Simulation summary

We ran DFT (r2SCAN) on the (112) face of Zr-V-Sn compound ZrVSn (No. 139) and found that its surface energy per unit area is 1.48 J/m^2.
We ran DFT (r2SCAN) on the (112) face of tungsten silicide W3Si4 (No. 139) and found that its surface energy per unit area is 2.62 J/m^2.
When the GeLa16Pd15Sb32 (101) surface (No. 121) is calculated with r2SCAN+rVV10, the surface energy per unit area is 0.97 J/m^2.
We ran r2SCAN+rVV10 on the (201) surface of InSnBi (Pnma) and found that its surface energy per unit area is 0.46 J/m^2.
When the (131) surface of BiScO4 (Cmmm) is calculated with DFT (r2SCAN), the surface energy per unit area is 0.86 J/m^2.
We ran DFT (r2SCAN) on the (001) surface of Dy2ThGa4 (Immm) and found that its surface energy per unit area is 0.87 J/m^2.
We ran DFT (r2SCAN) on the (11-23) face of Ca-Y-In compound CaYIn (No. 194) and found that its surface energy per unit area is 0.99 J/m^2.
When the (100) face of strontium rhodium phosphide SrRh3P2 (No. 12) is calculated with DFT (r2SCAN), the surface energy per unit area is 1.20 J/m^2.
We ran DFT (r2SCAN) on the (131) face of Fe-Ir compound Fe5Ir (No. 65) and found that its surface energy per unit area is 2.53 J/m^2.
When the (111) face of Y-Zr-Ga compound YZr2Ga (No. 123) is calculated with r2SCAN+rVV10, the surface energy per unit area is 1.56 J/m^2.
We ran r2SCAN+rVV10 on the (103) face of Sr-Zn-Bi compound SrZnBi2 (No. 139) and found that its surface energy per unit area is 0.59 J/m^2.
We ran DFT (r2SCAN) on the (01-12) face of Y-Mn-Co compound Y2Mn2Co15 (No. 166) and found that its surface energy per unit area is 2.13 J/m^2.